First-principles data

According to DFT (r2SCAN), MgHf3Ni8 (R3m) has a main component Vzz of the EFG tensor at Mg of 0.06 ×10²¹ V/m², a magnesium electric field gradient (EFG) asymmetry parameter of 0.00, a magnitude of the Mg quadrupole coupling constant of 0.305 MHz and a position of the highest-frequency peak in the magnesium NQR spectrum of 0.091 MHz.
At the r2SCAN+rVV10 shifted to the HSE06 gap level, AgHgBrF2 (P21/m, monoclinic) shows a calculated absorption edge offset above Eg of 0.27 eV, a direct absorption edge (α = 10 μm⁻¹) of 3.53 eV, an α_direct at λ = 589 nm of 1.2 per μm and a η_max of an ideal 0.5 μm thick solar cell (direct transitions only) of 17.7 %.
According to DFT (r2SCAN), ordered Ba1.5Sr0.5In (Pmc21, orthorhombic) has a net magnetic moment μ of 0.0 μ_B/atom.
According to r2SCAN+rVV10, Rb2GdYS4 (P-3m1, trigonal) has an electron DOS mass mde of 1.2 m_0, an effective density of states in the conduction band at room temperature of 3.3e+19 cm⁻³, an energy of the next same-spin conduction band above the lowest conduction band of 0.03 eV, a hole effective mass of 1.2 m_0, a hole DOS mass mdh of 3.0 m_0 and an effective density of states in the valence band at room temperature of 1.3e+20 cm⁻³.
According to DFT (r2SCAN), Ba5Si4 (C2/m) has an unscreened plasma frequency of 0.97 eV, an RMS Fermi velocity of 2.29 ×10⁵ m/s, a λ × ρ0 of 135 ×10⁻¹⁶ Ω m², a minimum unscreened plasma frequency of 0.86 eV, a Drude plasma energy (maximum over directions) of 1.07 eV and a resistivity–mean free path product along the best axis of 123 ×10⁻¹⁶ Ω m².
According to r2SCAN+rVV10, Li(O2)4 (R-3m) has a CIELAB lightness L* of 33, a CIE a* of -3, a colour coordinate b* of -18 and a chroma (C*ab) of 18.
According to DFT (r2SCAN), Ca4Pd3Ag (P4/mmm) has a main component Vzz of the EFG tensor at Ca of -0.40 ×10²¹ V/m², a calcium electric field gradient (EFG) asymmetry parameter of 0.66, a magnitude of the Ca quadrupole coupling constant of 0.399 MHz and a position of the highest-frequency peak in the calcium NQR spectrum of 0.082 MHz.
According to r2SCAN+U, Zn2NiSeO6 (C2/c, monoclinic) has an elastic constant C44 of 90.4 GPa, an elastic constant C55 of 46.1 GPa, an elastic constant C66 of 27.8 GPa, an elastic constant C15 of 3.7 GPa, an elastic constant C25 of 19.7 GPa and an elastic constant C35 of -20.2 GPa.
At the DFT (r2SCAN) level, Ca4Rh7Sb6 (Im-3m, cubic) (remark: metallic, and in good metals electrons carry most of the heat) shows a B/G of 1.67, a compressional wave velocity of 4.93 km/s, a transverse sound velocity of 2.84 km/s, a Debye-averaged speed of sound of 3.16 km/s, a Debye temperature of 348 K and a minimum lattice thermal conductivity of 0.81 W/mK.
According to r2SCAN+rVV10, SrCaAuBi (F-43m, cubic) has a ∂Eg/∂p of -32.2 meV/GPa, a calculated volume deformation potential of the band gap aV of 1.43 eV, a calculated direct-gap volume deformation potential aV of -0.56 eV and a bulk modulus under hydrostatic loading of 44.4 GPa.
According to DFT (r2SCAN), Sr2CuZn7 (P-4m2, tetragonal) has an orbital-resolved DOS at EF for Sr 4d (eV⁻¹ per Sr atom) of 0.91, an orbital-resolved DOS at EF for Cu 3d (eV⁻¹ per Cu atom) of 0.078 and an orbital-resolved DOS at EF for Zn 3d (eV⁻¹ per Zn atom) of 0.007.
According to DFT (r2SCAN), TaRh2Pd (P4/mmm) has an unscreened plasma frequency of 4.64 eV, an RMS Fermi velocity of 3.84 ×10⁵ m/s, a λ × ρ0 of 10.3 ×10⁻¹⁶ Ω m², a minimum unscreened plasma frequency of 4.45 eV, a Drude plasma energy (maximum over directions) of 4.72 eV and a resistivity–mean free path product along the best axis of 9.77 ×10⁻¹⁶ Ω m².
At the DFT (r2SCAN) level, Nb3B2As (P63/mmc, hexagonal) shows a n(Nb 4d) per atom summed over filled states of 4.1, a mean energy of the filled niobium 4d states measured from the Fermi level of -3.11 eV, a n(B 2p) per atom summed over filled states of 2.4, a mean energy of the filled boron 2p states measured from the Fermi level of -2.94 eV, a n(As 4s) per atom summed over filled states of 1.5 and a mean energy of the filled arsenic 4s states measured from the Fermi level of -11.72 eV.
According to DFT (r2SCAN), La2NiGa (P21/m, monoclinic) has a n(Ga 4s) per atom summed over filled states of 1.2, a mean energy of the filled gallium 4s states measured from the Fermi level of -6.27 eV, a n(Ga 4p) per atom summed over filled states of 2.2 and a mean energy of the filled gallium 4p states measured from the Fermi level of -1.72 eV.
According to r2SCAN+rVV10, MnCPH6Cl3 (P1, triclinic) has a net magnetic moment μ of 0.0 μ_B/atom.
According to DFT (r2SCAN), HfSnSb (P4/nmm, tetragonal) has a DOS at EF with SOC of 0.38 per eV per atom.